Simulation summary

r2SCAN meta-GGA run on V3Ag2 [I4/mmm] finished: calculated band gap = 0.0 eV